cubic La2O3, Cl interstitial | HSE (remark: the guest may have taken a host atom's site) | distance from the Cl atom to its nearest neighbour, La (charge -1) 2.62 Å